DFT results

We ran HSE06 on r²SCAN geometries on an O atom (bonded to 3 In and 1 Ga at 1.96 to 2.39 Å) in non-crystalline In-Ga oxide of metal composition In:Ga = 2:1 (defect-free quenched configuration #1) (remark: such values missed their lab check; a learned potential made the glass) and found that its ¹⁷O C_Q is 4.24 MHz.
We ran HSE06 ΔSCF on an O atom (bonded to 2 Si at 1.59 to 1.67 Å with an angle of 138°; 3.4 Å from the defect's centre; 0.8 Å into the amorphous SiO2 from the Si0.75Ge0.25/SiO2 interface at the channel's lower face) at a Si dangling bond (backed by two Ge and one Si) (charge -1; 0.3 Å into the Si0.75Ge0.25 from the Si0.75Ge0.25/SiO2 interface at the channel's lower face) in a stack of HfO2/SiO2/Si0.75Ge0.25(001) (channel strained to Si) (remark: atoms' shifts narrowly missed their lab check; one small model of the interface; the alloy is an ordered stand-in) and found that its ΔBE (O 1s, same atom, with defect minus without) is -0.51 eV.
We ran RPBE//r²SCAN+rVV10 on the etch step *TiF2 + *F → TiF3(g) (the Ti is an adatom, and takes F from the terrace) on Ti(0001) with 3.4×10¹⁴ F/cm² on its terrace (1.19 nm² surface cell) (remark: not checked against measurements; its electronic state is in doubt; r2SCAN+rVV10's magnetism here may be an artefact; the open-shell product is less sure) and found that its reaction energy including product desorption is 2.69 eV, its desorption energy of the product molecule is 2.15 eV and its energy to desorb the gaseous product from its lowest-energy adsorbed form found is 2.55 eV.
We ran r²SCAN-D4//ωB97X-D3(BJ) on the reaction ZrF3(NH2)(g) + e⁻ → ZrF3(g) + NH2⁺(g) + 2e⁻ (remark: not checked against measurements) and found that its thermochemical reaction threshold ΔE(0 K) is 15.27 eV.
When the dissociative attachment process e + PHCl2 → Cl + PHCl⁻ in the gas phase is calculated with ωB97M-V//ωB97X-D3(BJ) (remark: not checked against measurements), the thermochemical reaction threshold ΔE(0 K) is 1.92 eV.
We ran r²SCAN on the Y–H complex (Y_{Hf}–H_{i}) in monoclinic Hf1 O4 Zr1 (space group Pc) (polar orthorhombic phase, Hf and Zr in alternate (001) planes, charge -2, C1 symmetry, local vibrational mode: the 3rd highest of 3) and found that its mode kinetic energy fraction on the defect H is 0.93, its squared amplitude of the normalised mass-weighted eigenvector on one O atom at a distance of 2.24 Å from the defect H is 0.03 and its squared amplitude of the normalised mass-weighted eigenvector on one O atom at a distance of 2.27 Å from the defect H is 0.02.
We ran scalar-relativistic PBE0 on a pair of neutral As and Sb atoms in vacuum (lowest-energy electronic solution found, head-on encounter, energy as ECM) (remark: not checked against measurements) and found that its distance of closest approach at 1 eV is 1.845 Å, its distance of closest approach at 3 eV is 1.776 Å, its distance of closest approach at 10 eV is 1.627 Å, its distance of closest approach at 30 eV is 1.417 Å, its distance of closest approach at 100 eV is 1.141 Å and its distance of closest approach at 300 eV is 0.904 Å.
When the elementary step CH3C(O)CHC(CH2)O* + O* → CH2C(O)CHC(CH2)O* + OH* on Ru(10-11) is calculated with r²SCAN+rVV10//rev-vdW-DF2 (remark: not checked against measurements), the ΔrE for separately adsorbed species is -0.04 eV.
We ran PBE0-D3(BJ)//ωB97X-D3(BJ) on the gas-phase dissociation Ga(OMe)2 → Ga(OMe) + OCH3 (remark: not checked against measurements) and found that its bond dissociation energy at 0 K is 1.44 eV.
We ran LAK on r²SCAN geometries on an O atom (bonded to 3 Ga at 1.88 to 1.91 Å) in amorphous Ga2O3 (defect-free, quenched sample 2) (remark: such values missed their lab check; a learned potential made the glass) and found that its ¹⁷O C_Q is 4.62 MHz.
When the dissociation step *CH3CH(C)NC(CH3)N → *CH3C(N)N + *CH3CHC on the (0001) facet of Co is calculated with harmonic transition-state theory on rev-vdW-DF2 (remark: this method missed its lab check on barriers), the log10 of the forward rate constant in s⁻¹ at 200 °C is 6.0, the log10 of the forward rate constant in s⁻¹ at 300 °C is 7.3, the log10 of the forward rate constant in s⁻¹ at 400 °C is 8.2 and the log10 of the site-normalized backward rate constant in s⁻¹ at unit coverages, 300 °C is 4.5.
When a 5-layer stack of WSe2 in AbA BcB CbC AcA CaC stacking (sites lettered from the bottom, anions in capitals) is calculated with r²SCAN+rVV10 (remark: not checked against measurements), the electrostatic potential offset of layer 2 relative to layer 1 (averaged over each layer's atoms, layers labelled from the bottom) is -39.4 mV, the interlayer charge transfer (electrons moving from layer 1 up to layer 2) is 1.33 ×10¹² cm⁻², the electrostatic potential offset of layer 3 relative to layer 2 (averaged over each layer's atoms, layers labelled from the bottom) is 0.2 mV, the interlayer charge transfer (electrons moving from layer 2 up to layer 3) is 0.00 ×10¹² cm⁻², the electrostatic potential offset of layer 4 relative to layer 3 (averaged over each layer's atoms, layers labelled from the bottom) is 47.1 mV and the interlayer charge transfer (electrons moving from layer 3 up to layer 4) is -1.44 ×10¹² cm⁻².